DFT results

Task: estimate the r2SCAN result for ordered Sc<sub>0.625</sub>In<sub>0.375</sub>N in R3m, rhombohedral.
Answer: lattice parameter a 3.233 angstrom and c lattice constant 62.81 angstrom

Task: estimate the r2SCAN result for Pb substituting for Mo (site 2 of 4) in W3Mo5 in P4mm (1 in 20).
Answer: lattice parameter a 4.483 angstrom, c lattice constant 6.350 angstrom, average nearest-neighbor distance at the 8-coordinate dopant site 2.836 angstrom and change in cell volume per atom 1.289 %